{"formula": "an Al dangling bond (backed by three N) near the interface of Si3N4 on the polar faces of Al0.25Ga0.75N", "case": "0.7 Å into the Al0.25Ga0.75N from interface 1, the metal face, (0001), of Al0.25Ga0.75N against Si3N4, total charge 0, reaction: Al-H + H′2 → Al-H′ + HH′", "xc": "RPBE", "remark": "one path at one site in one model; not checked against measurements", "energy of the initial state relative to the neutral passivated site alone and H2 in the gas [eV]": 1.18, "energy of the final state relative to the neutral passivated site alone and H2 in the gas [eV]": 1.18}
{"formula": "dangling bond on a silicon atom with two nitrogen and one oxygen nearest neighbors, in the vicinity of the Si2N2O/Si(001) interface", "case": "3.4 Å into the amorphous Si2N2O from interface 2, total charge 0, reaction: Si-H + H′2 → Si-H′ + HH′", "xc": "RPBE", "remark": "one path at one site in one model; not checked against measurements", "energy of the initial state relative to the neutral passivated site alone and H2 in the gas [eV]": 0.66, "energy of the transition state relative to the neutral passivated site alone and H2 in the gas [eV]": 2.94, "energy of the final state relative to the neutral passivated site alone and H2 in the gas [eV]": 0.66}
{"formula": "interface between SiO2 and Si(001)", "case": "Si dangling bond (backed by three Si, a model of the Pb1 centre) near the interface, 0.6 Å into the Si from interface 2, total charge 0, reaction: Si-H + H′2 → Si-H′ + HH′", "xc": "r2SCAN", "remark": "one path at one site in one model; the same calculation in HSE06 missed its lab check", "energy of the initial state relative to the neutral passivated site alone and H2 in the gas [eV]": 0.34, "energy of the transition state relative to the neutral passivated site alone and H2 in the gas [eV]": 2.85, "energy of the final state relative to the neutral passivated site alone and H2 in the gas [eV]": 0.15}
{"formula": "interface between Si4O5N2 and Si(001)", "case": "Si dangling bond (backed by three Si, a centre of the Pb family) near the interface, 0.9 Å into the Si from interface 1, total charge 0, reaction: Si-H + H′2 → Si-H′ + HH′", "xc": "RPBE", "remark": "one path at one site in one model; the same calculation in HSE06 missed its lab check", "energy of the initial state relative to the neutral passivated site alone and H2 in the gas [eV]": 0.90, "energy of the transition state relative to the neutral passivated site alone and H2 in the gas [eV]": 2.74, "energy of the final state relative to the neutral passivated site alone and H2 in the gas [eV]": 0.92}
{"formula": "threefold-coordinated Si atom bonded to two Si and one O, close to the interface of HfO2/SiO2 on Si(001)", "case": "0.6 Å into the Si from interface 1, the upper (001) face of Si against SiO2, total charge 0, reaction: Si-H + H′2 → Si-H′ + HH′", "xc": "HSE06", "remark": "one path at one site in one model; this method missed its lab check", "energy of the initial state relative to the neutral passivated site alone and H2 in the gas [eV]": 0.57, "energy of the final state relative to the neutral passivated site alone and H2 in the gas [eV]": 0.15}
{"formula": "a Si dangling bond (backed by two Si and one O) near the interface of SiO2 on Si0.75Ge0.25(001) strained to Si", "case": "0.7 Å into the Si0.75Ge0.25 from interface 2, total charge 0, reaction: Si-H + H′2 → Si-H′ + HH′", "xc": "r2SCAN+rVV10", "remark": "one path at one site in one model; the same calculation in HSE06 missed its lab check", "energy of the initial state relative to the neutral passivated site alone and H2 in the gas [eV]": 0.63, "energy of the transition state relative to the neutral passivated site alone and H2 in the gas [eV]": 2.10}
{"formula": "N dangling bond bonded to two Si, close to the interface of Si3N4 on polar GaN faces", "case": "2.7 Å into the amorphous Si3N4 from interface 1, the Ga face, (0001), of GaN against Si3N4, total charge 0, reaction: N-H + H′2 → N-H′ + HH′", "xc": "HSE06", "remark": "one path at one site in one model; the bonds that change differ from those named; an end point may not be fully relaxed; the path dips below its start; not checked against measurements", "energy of the initial state relative to the neutral passivated site alone and H2 in the gas [eV]": 1.93}
{"formula": "threefold-coordinated Ge atom with one dangling bond and three O neighbours, near the interface between GeO2 and Ge(001)", "case": "3.7 Å into the amorphous GeO2 from interface 2, total charge 0, reaction: Ge-H + H′2 → Ge-H′ + HH′", "xc": "RPBE", "remark": "one path at one site in one model; not checked against measurements", "energy of the initial state relative to the neutral passivated site alone and H2 in the gas [eV]": 0.08, "energy of the transition state relative to the neutral passivated site alone and H2 in the gas [eV]": 3.40}